First-principles data

rhombohedral B2AsSb in #160, at 4 GPa | DFT (PBE) | hole mass (harmonic mean over directions): 0.233 m_e